PBEsol predicts that the (0 0 1) surface plane of AlPtSc in Pnma (11.3 Å slab) has an E_vac − EF of 3.6 eV.
rev-vdW-DF2 predicts that the (0001) surface plane of Ru in R-3m (17.1 Å slab) has an E_vac − EF of 5.2 eV. Experiment gives Ru (hcp, P63/mmc) a work function of 5.4 eV (single crystal, (0001) face).
PBEsol gives the (11-20) surface plane of CuAg3Co3 in R3m (5.3 Å slab) an E_vac − EF of 4.4 eV.
vdW-DF-C09 gives a (100) film of SnNi2Y2 (thickness ≈ 7 Å, indices referred to the ordered cell, Cu substituted for the outermost Ni) an E_vac − EF of 2.7 eV.
r2SCAN predicts that the (110) surface of Hf2NbGa in P4/mmm (9.7 Å film) has an E_vac − EF of 4.4 eV.
r²SCAN+rVV10 gives a sheet of Hf2ZrTiTe8 in C2/m (2 layers) an E_vac − EF of 5.0 eV.
r²SCAN+SOC predicts that the (1 0 0) surface plane of Al3Ga8 in C2/m (8.5 Å slab) (remark: doubtful: the cells may differ in a second way, such as a distortion that only some of them made, so their differences needn't come from the stated change) has an E_vac − EF of 4.4 eV.
r²SCAN+D3(BJ) gives a sheet of ReWSe4 in Pmmn (thickness of 3 layers) an E_vac − EF of 4.3 eV.
HSE06 gives the (10-11) surface plane of Cu8Ag in R-3 (3.8 Å slab) (remark: doubtful) an E_vac − EF of 4.3 eV.
mBEEF gives the (0 0 1) surface plane of AuO in C2/c (7.7 Å slab) an E_vac − EF of 6.0 eV.
r2SCAN gives the (1 1 0) surface plane of CuAgCa4N2 in Amm2 (7.1 Å slab) an E_vac − EF of 3.4 eV.
PBEsol gives a (010) film of TaTiO4 (thickness ≈ 11 Å, indices referred to the ordered cell, Se substituted for the outermost O) an E_vac − EF of 4.8 eV.